First-principles data

crystal & case & functional & remark & result \\
\hline
bilayer of SnSSe (S-Sn-Se from the bottom) in AbC CbA stacking & sites lettered from the bottom, anions in capitals & rev-vdW-DF2 & not checked against measurements; sensitive to the choice of valence shells & stacking energy ΔE$_{stack}$ relative to the AbC AcB registry 87.62 meV per unit cell; interlayer gap Δz between the interfacial atomic planes 3.751 Å \\
antiparallel bilayer of CdI2-type CaBr2 with its upper layer shifted 1/6 of the cell's long diagonal from AbC CbA stacking & sites lettered from the bottom, anions in capitals, AbC AcB is at 1/3 & r²SCAN+rVV10 & not checked against measurements & stacking energy ΔE$_{stack}$ relative to the AbC AcB registry 42.52 meV per unit cell; interlayer gap Δz between the interfacial atomic planes 3.619 Å; potential step (top vacuum minus bottom vacuum) -5.2 mV \\